First-principles data

We ran r2SCAN meta-GGA on NpPd2Si2 (I4/mmm) and found that its magnetic moment is 0.0 μB per atom.

When Si: the Si(001) surface with 2 P, 1 Si and 1 H added, structure 72fc1e is calculated with r2SCAN meta-GGA, the E_rel (start = 0) is -0.43 eV.

We ran r2SCAN meta-GGA on Si(SeO3)2 (Pa-3) and found that its calculated direct band gap is 5.07 eV.

When a (112)-oriented surface of NaAs4O6Cl (Cm) is calculated with DD-RSH-CAM, with the vacuum from r2SCAN+rVV10, the IP (DD-RSH-CAM) is 7.60 eV and the E_vac − E_CBM (DD-RSH-CAM) is 1.71 eV.

When La3ThPO5 (P3m1) is calculated with DFT (PBE), the magnetic moment is 0.0 μB per atom.

We ran HSE06 hybrid DFT on CaBeO2 (I-42d) and found that its calculated direct band gap is 6.75 eV.

When pyrite-type CoPS is calculated with r2SCAN meta-GGA, the mass density is 5.13 g cm⁻³, the ΔE vs. competing phases is 16 meV per atom and the cohesive energy E_c is 4.28 eV atom⁻¹. Experiment gives CoPS (pyrite-type derivative) a density of 5.08 g/cm³ (298 K, tetragonal, X-ray density).

When Ba2CdAs2 (I4/mmm) is calculated with r2SCAN meta-GGA, the ΔE_f is -1.0 eV atom⁻¹.

We ran r2SCAN+rVV10 on a (100)-oriented surface of Y2MoTe3O12 (Pnma) and found that its electron affinity E_ea calculated with a semilocal XC functional is 3.69 eV and its semi-local DFT ionization potential (IP) is 6.92 eV.

We ran r2SCAN meta-GGA on CaZrTeO6 (P312) and found that its mass density is 4.78 g cm⁻³, its ΔE vs. competing phases is 43 meV per atom and its cohesive energy E_c is 5.52 eV atom⁻¹.

When Ba2IrPt2 (Cmce) is calculated with DFT (PBEsol), the mass density is 11.76 g cm⁻³ and the Fermi-level density of states is 0.87 per eV per atom.

We ran r2SCAN meta-GGA on double perovskite Sr2AlSbO6 and found that its calculated direct band gap is 3.14 eV.